Simulation summary

When the gas-phase ionizing electron–SiH$_3$OO collision yielding O + SiH$_3$O⁺ + 2e with the ion in a rearranged structure (parent molecule: silylperoxyl radical) is calculated with PBE0-D3(BJ)//ωB97X-D3(BJ) (remark: not checked against measurements), the 0 K thermochemical threshold energy is 8.95 eV.

When electron-impact ion-pair formation from gas-phase WH$_2$F$_2$ giving WHF$_2$⁺ and H⁻ is calculated with CCSD(T)//ωB97X-D3(BJ) (remark: not checked against measurements; a ground state's spin is unsure), the 0 K thermochemical threshold energy is 10.40 eV.

We ran r²SCAN-D4//ωB97X-D3(BJ) on the electron-induced ion-pair dissociation of gaseous SnF$_4$(AsH$_3$) into AsH$_3$⁺ and SnF$_4$⁻ (remark: not checked against measurements) and found that its 0 K thermochemical threshold energy is 7.65 eV.

We ran ωB97M-V//ωB97X-D3(BJ) on the gas-phase ion-pair formation e⁻ + ZrCl4(thf) → ZrCl3(thf)⁺ + Cl⁻ + e⁻ (thf: tetrahydrofuran) (remark: not checked against measurements) and found that its 0 K thermochemical threshold energy is 6.93 eV.

We ran ωB97M-V//ωB97X-D3(BJ) on the gas-phase dissociative ionization e⁻ + TaCl2I → TaClI + Cl⁺ + 2 e⁻ (remark: not checked against measurements; a ground state's spin is unsure) and found that its 0 K thermochemical threshold energy is 17.85 eV.

We ran r²SCAN-D4//ωB97X-D3(BJ) on the gas-phase dissociative ionization e⁻ + ZnMe2(PH3) → ZnMe2⁺ + PH3 + 2 e⁻ (remark: not checked against measurements) and found that its 0 K thermochemical threshold energy is 8.83 eV.

We ran PBE0-D3(BJ)//ωB97X-D3(BJ) on the gas-phase dissociative ionization e⁻ + EtOH → CH2CH2OH + H⁺ + 2 e⁻ (parent molecule: ethanol) and found that its 0 K thermochemical threshold energy is 17.80 eV.

We ran ωB97M-V//ωB97X-D3(BJ) on the gas-phase dissociative ionization e⁻ + CH2CN → CN⁺ + CH2 + 2 e⁻ (parent molecule: cyanomethyl radical) (remark: not checked against measurements) and found that its 0 K thermochemical threshold energy is 20.01 eV.